DFT results

compound  system  method  remark  initial-state Zn 1s binding-energy shift (relative to its element's mean in the defect-free film) [eV]  initial-state Zn 1s binding-energy shift (relative to the same atom without the defect) [eV]
amorphous In-Zn oxide (In:Zn = 1:2)  Zn atom (bonded to 4 O; 3.62 Å from the defect) (the higher in shift of 2 such) at interstitial H (charge -1; as H on metal; nearest metals Zn at 1.7 Å, Zn at 1.7 Å, Zn at 2.6 Å, Zn at 2.7 Å and Zn at 2.9 Å)  r2SCAN  not checked against measurements; a learned potential made the glass; usually not the lowest form at this charge; includes a lasting rearrangement of the glass; without the cell's charged background, about 0.2 eV higher per unit of positive charge; with the core hole its sign may differ  -0.30  0.01